crystal & symmetry & system & theory & static dielectric constant & measured \\
\hline
ScTaCl8 & P2, monoclinic & (001)-plane biaxial strain: +2%, cell clamped out of plane & PBE+D3(BJ) & 6.4 & - \\
HfZrO4 & Cmmm, orthorhombic & - & GGA-PBEsol & 30.3 & Hf0.5Zr0.5O2 (alloy, Pca21): static permittivity = 36 (10 nm film, 1 kHz, zero bias, oxygen-rich (10 s ozone dose), ferroelectric, small-signal capacitance) \\